compound	symmetry	case	measured	theory	remark	result
chalcopyrite CuAlS2	-	N on the S site	-	r2SCAN with HSE06 band edges	-	(0/-1) charge transition level above the VBM 1.01 eV; (0/-1) charge transition level below the CBM 2.14 eV
Ca4LaO(BO3)3	Cm	Mg on the La site	-	hybrid DFT (HSE06)	-	(0/-1) charge transition level above the VBM 0.62 eV; (0/-1) charge transition level below the CBM 5.44 eV
InTe	R3m	As on the Te site, 3a site at (0, 0, 0.49)	-	r2SCAN+rVV10 with HSE06 band edges	-	(0/-1) charge transition level above the VBM 0.03 eV; (0/-1) charge transition level below the CBM 0.99 eV
wurtzite GaN	P63mc	S on N's site	GaN (P63mc): defect level below the conduction band = 59 meV (for S, donor, S on N site, near sulfide-treated surface), defect level below the conduction band = 48 meV (for S, donor, S-implanted and annealed, uncertainty 10 meV, temperature-dependent Hall)	r2SCAN with HSE06 band edges	further charges may be stable	(+1/0) charge transition level above the VBM 3.17 eV; (+1/0) charge transition level below the CBM 0.03 eV